Calculated properties

Calculations on the band of the bend of OH bonded to Ga (one mode per cell) at the reacting site after the step O-SiH2(NEt2)* + H2O → O-SiH2(OH)* + HNEt2 (earlier: SiH2(NEt2)2 binds at O-H and loses NEt2 as HNEt2) on OH-terminated amorphous InGaZnO4 (6.9 OH nm⁻²) (1.2 nm² cell) with PBEsol (remark: not checked against measurements; one small patch, and a learned potential made the glass; the product may have lower forms; rough, from few k-points) yield an in-plane IR intensity per cell (x + y) of 110 km/mol.

With rev-vdW-DF2, we obtain for the band of the antisymmetric Mo-O stretch of O bonded to Hf and Mo (one mode per cell) at the reacting site after the step O-H* + MoO2Cl2 → O-MoO2Cl* + HCl on OH-terminated amorphous HfO2 (6.7 OH nm⁻²) (1.2 nm² cell) (remark: not checked against measurements; one small patch, and a learned potential made the glass; the product may have lower forms) an IR intensity per cell with the field normal to the surface of 12 km/mol.

With r²SCAN+rVV10, we obtain for the band of the bend of CH bonded to two C and Ir (mixed with the C-C stretch of CH bonded to two C and Ir; the 4th highest in wavenumber of 6 such; one mode per cell) at the reacting site after the step RuCp2 → Ru(C5H5)* + C5H5* on Ir(111), with a quarter layer of O in fcc hollows (2×2) (1.0 nm² cell) (remark: not checked against measurements; the product may have lower forms) an IR intensity per cell with the field normal to the surface of 0.4 km/mol.

With PBEsol, we obtain for the band of the scissor of NH2 bonded to Si (mixed with the scissor of NH2 bonded to Hf and Si; the higher in wavenumber of 2 such; one mode per cell) at the reacting site after the step N-H* + Hf(NMe2)4 → N-Hf(NMe2)3* + HNMe2 on β-Si3N4(10-10) with 4.5 NH2 and 4.5 NH per nm² (1.3 nm² cell) (remark: not checked against measurements; the product may have lower forms; rough, from few k-points) an in-plane IR intensity per cell (x + y) of 14 km/mol.

With r²SCAN+rVV10, we obtain for the band of the rock of CH3 bonded to C (mixed with the rock of CH2 bonded to two C; twist of CH2 bonded to two C; one mode per cell) at the reacting site after the step Si-H* + Ru(EtCp)(dmpd) → Si-Ru(EtCp)* + Hdmpd (dmpd = 2,4-dimethylpentadienyl) on Si(100)-(2×1), with one H on each dimer atom (1.2 nm² cell) (remark: not checked against measurements; the product may have lower forms) an IR intensity per cell with the field normal to the surface of 0.1 km/mol.

Calculations on the band of the W-F stretch of F bonded to Mo and W (mixed with the antisymmetric Mo-F stretch of F bonded to Mo and W; 3 modes per cell) at the reacting site after the step MoF6 → MoF5* + F* on bare W(110) (1.1 nm² cell) with r²SCAN+rVV10 (remark: not checked against measurements; the product may have lower forms) yield an IR intensity per cell with the field normal to the surface of 1.0 km/mol.

Calculations on the band of the Hf-N stretch of N bonded to two C and Hf (mixed with the torsion of CH3 bonded to N; the lower in wavenumber of 2 such; one mode per cell) at the reacting site after the step Hf(NMe2)4 → Hf(NMe2)3* + NMe2* on O/Ru(0001) at θ = 1/4 ML, hcp hollow sites, (2×2) (1.0 nm² cell) with r²SCAN+rVV10 (remark: not checked against measurements; the product may have lower forms) yield an IR intensity per cell with the field normal to the surface of 1.3 km/mol.

Calculations on the band of the bend of OH bonded to Si (mixed with the Si-O stretch of OH bonded to Si; motion of the slab's own bonds; one mode per cell) at the reacting site before the step O-H* + Hf(MeCp)2Me(OMe) → O-Hf(MeCp)2(OMe)* + CH4 on hydroxylated α-cristobalite SiO2(101) (single silanols, 4.9 OH/nm²) (1.6 nm² cell) with PBEsol (remark: not checked against measurements; rough, from few k-points) yield an in-plane IR intensity per cell (x + y) of 110 km/mol.

Calculations on the band of the bend of OH bonded to three La (the highest in wavenumber of 4 such; one mode per cell) at the reacting site after the step O-H* + O-HfCl3* → (O)2HfCl2* + HCl (earlier: HfCl4 binds at O-H and loses Cl as HCl) on hydroxylated hexagonal La2O3(0001), with 10.0 OH per nm² (1.2 nm² cell) with PBEsol (remark: not checked against measurements; one of several forms of this termination; the product may have lower forms) yield an IR intensity per cell with the field normal to the surface of 1.2 km/mol.

With r²SCAN+rVV10, we obtain for the band of the C-C stretch of CH bonded to two C and Mo (mixed with the bend of CH bonded to two C and Mo; bend of CH bonded to two C and two Mo; the 2nd highest in wavenumber of 3 such; 2 modes per cell) at the reacting site after the step aniline → NHPh* + H* (aniline dissociates at a bond to H) on clean Mo(110) surface (1.1 nm² cell) (remark: not checked against measurements; the product may have lower forms) an IR intensity per cell with the field normal to the surface of 0.0 km/mol.

With rev-vdW-DF2, we obtain for the band of the bend of OH bonded to two Al (the 3rd highest in wavenumber of 3 such; 4 modes per cell) at the reacting site after the step O-H* + O-MoF5* → (O)2MoF4* + HF (earlier: MoF6 binds at O-H and loses F as HF) on hydroxylated alpha-Al2O3 (0001) carrying 15.3 × 10¹⁴ bridging OH/cm² (1.4 nm² cell) (remark: not checked against measurements; the product may have lower forms) an IR intensity per cell with the field normal to the surface of 110 km/mol.

With r²SCAN+rVV10, we obtain for the band of the antisymmetric Mo-F stretch of F bonded to Mo and Rh (the higher in wavenumber of 2 such; one mode per cell) at the reacting site after the step MoF6 → MoF5* + F* on bare Rh(111) (1.0 nm² cell) (remark: not checked against measurements; the product may have lower forms) an IR intensity per cell with the field normal to the surface of 0.0 km/mol.